DFT results

bare Ti(0001) surface, surface Ti atom (bonded to H and 9 Ti, and to O of the adsorbate; 0.1 Å above the adsorbate-free surface's top heavy atom; one of 2 alike) beside reacted iPrOH (split into C3H7O (on Ti) and H (on Ti)), surface concentration Γ = 0.84 nm⁻²; RPBE ΔSCF on r²SCAN+rVV10 geometries (remark: its lab check passed, but had no case like this; other products may be lower); BE(Ti 2p3/2) relative to the Fermi edge with single-line experimental calibration: 453.92 eV; Ti 2p3/2 CLS relative to the substrate component: 0.19 eV